## MoSi₂ (moly disilicide) (I4/mmm, tetragonal), cleavage fracture on a (001) plane decorated with Sb_Si substitutional defects, C11b structure, 2.44 Sb per nm² or 1 per 4 primitive cells of the plane, neutral cell, cut between atomic planes 1.33 Å apart, with Si outermost on both sides
PBEsol on rescaled r2SCAN geometries results
remark: not checked against measurements
change in the work of rigid separation from the pure host value, per antimony atom: -2.00 eV
rigid-block cohesive strength estimated at the separation of maximum traction in r2SCAN: 31.6 GPa
relative change in maximum cleavage stress with respect to the pristine crystal, estimated at the separation where the r²SCAN traction peaks: -11.8 %